Computed values

Within harmonic transition-state theory on RPBE//rev-vdW-DF2, the reaction Rh(acac)(CO)₂* → Rh(CH₃C(O)CHC(CH₂)O)(CO)₂* + H* on Rh(111) precovered with 3.8 CO per nm² (1.57 nm² cell, acac: acetylacetonate) (remark: may be too fast, as any rise to the separated fragments isn't counted) is found to have a log10 of the forward rate constant in s⁻¹ at 200 °C of 8.4, a log10 of the forward rate constant in s⁻¹ at 300 °C of 9.1, a log10 of the forward rate constant in s⁻¹ at 400 °C of 9.6 and a decadic logarithm of the reactive sticking coefficient at 300 °C in the absence of blocking by the layer of -5.5. Mo single adatom on graphene, 1.5% biaxial stretch was studied in transition-state theory on rev-vdW-DF2 (remark: the same calculation in r2SCAN+rVV10 missed its lab check on barriers; the search for paths was incomplete; a lower route may have been missed; a saddle lies slightly off the traced path; assumes that the spin changes freely along the path; functionals disagree on its spin; the prefactor is assumed, and may be tenfold off), where its jump rate per path along the easiest diffusion direction at 25 °C equals 2.9e+07 s⁻¹, its jump rate per path along the easiest diffusion direction at 100 °C equals 4.3e+08 s⁻¹, its jump rate per path along the easiest diffusion direction at 250 °C equals 1e+10 s⁻¹ and its jump rate per path along the easiest diffusion direction at 400 °C equals 6.1e+10 s⁻¹. Within rev-vdW-DF2, atomic H adsorbed on Ru(10-15) precovered with 1.8 (EtCp) per nm² (1.69 nm² cell) is found to have a shortest H–Ru bond length between adsorbate and surface of 1.87 Å. a wurtzite Al₀.₇₅Y₀.₂₅N(0001) capacitor with Zr-terminated ZrB₂(0001) electrodes under short-circuit boundary conditions (8 cation planes thick, ordered alloy with zigzag chains of the rarer cation, AlB2-type ZrB2 strained to fit the film, abrupt single-domain model, at the interface that the polarization points away from) was studied in r2SCAN+rVV10 (remark: not checked against measurements; the electrode is strained by up to 5.6%), where its areal density of contacts between nitrogen in the film and zirconium in the electrode equals 32.2 per nm², its shortest N(film)–Zr(electrode) distance equals 2.39 Å, its interatomic distance averaged over N(film)···Zr(electrode) contacts equals 2.55 Å, its areal density of contacts between aluminum in the film and zirconium in the electrode equals 24.2 per nm², its shortest Al(film)–Zr(electrode) distance equals 3.00 Å and its interatomic distance averaged over Al(film)···Zr(electrode) contacts equals 3.02 Å. The ligand transfer F* + AlCl(CH3)2 → CH3* + AlFCl(CH3), which hands CH3 to a top Al atom (originally bonded to 6 F; already with 2 CH3 in place of as many F) on six-coordinate site of α-AlF₃(011̄2) (1.92 nm² cell) was studied in ωB97M-V//r2SCAN+rVV10 (remark: r2SCAN+rVV10 missed its lab check on barriers; a higher saddle may lie on the way; a lower path may exist; other bonds change too; the barrier may be largely the molecule's release from another site), where its ΔE‡ relative to the adsorbed state equals 1.11 eV, its TS energy relative to separated reactants equals -0.96 eV, its energy barrier of the back reaction from an intermediate equals 0.79 eV and its overall barrier including desorption (largest rise from any state to a later one) equals 2.70 eV. Within HSE06 ΔSCF on r2SCAN+rVV10 geometries, a surface Zn atom (bonded to 4 O; 1.3 Å below the adsorbate-free surface's top heavy atom; one of 3 alike) beside intact adsorbed SiHCl3 on hydroxylated wurtzite ZnO(0001) with a bridging OH density of 5.6 × 10¹⁴ cm⁻² (coverage 0.92 per nm²) (remark: its lab check passed, but had no case like this; the slab has an unscreened polarization field; the slab's own field lowers the top's lines by roughly 0.2 eV against the substrate's; at best metastable, as a reacted form is lower; a bond of the surface opens) is found to have an E_B(Zn 2p3/2) − E_B(substrate Zn 2p3/2) of 0.71 eV. In on the P site (InP) in zinc-blende indium phosphide [F4̄3m] (charge 0, spin 1, about C3v symmetry) was studied in DD-PBE0 on HSE06 geometries, where its sum of In atomic spin populations equals 1.24 electrons and its sum of P atomic spin populations equals 0.76 electrons. An O atom (bonded to 2 In and 2 Zn; 3.16 Å from the defect) at interstitial H (charge +1; as a hydroxyl; nearest metals Zn at 2.5 Å, In at 2.5 Å, In at 2.8 Å, In at 2.9 Å and Ga at 2.9 Å) in In-Ga-Zn oxide (amorphous, 3:1:2 metal atomic ratio) was studied in r²SCAN (remark: such values missed their lab check; a learned potential made the glass), where its nuclear quadrupole coupling constant C_Q of ¹⁷O equals -2.92 MHz and its EFG asymmetry parameter η equals 0.77.